orthorhombic sodium zinc orthosilicate (C2221) was studied in HSE06@PBE, where its calculated Eg (direct) equals 5.146 eV.